Computed values

| formula | case | method | remark | O 1s BE shift (initial state only) vs. mean O BE of the defect-free film [eV] | defect-induced initial-state shift in the O 1s binding energy of the same atom [eV] |
|---|---|---|---|---|---|
| InGaZnO4 (amorphous, low density, 5.24 g/cm³) | O atom (bonded to 3 Ga; 3.68 Å from the defect) at an O vacancy (charge +2; the missing O was bonded to 1 Ga and 3 Zn; nearest metals Zn at 1.8 Å, Ga at 2.0 Å, Zn at 2.8 Å, Zn at 2.8 Å and In at 3.5 Å) | r²SCAN | not checked against measurements; a learned potential made the glass; includes a lasting rearrangement of the glass; without the cell's charged background, about 0.2 eV higher per unit of positive charge; with the core hole its sign may differ | 0.25 | -0.09 |